Simulation summary

We ran SevenNet-l3i5 (machine-learned potential) on Sn2Si3C4Ge (space group Cm, No. 8) (under biaxial strain of +2% in the (001) plane) and found that its strain energy per atom is 9.404 meV atom⁻¹ and its average in-plane stress (tensile positive) is 4.967 GPa.
When CdMg3O4 (space group P-4m2) is calculated with PBEsol (remark: doubtful), the hole effective mass mh* harmonically averaged over directions is 1.195 m0.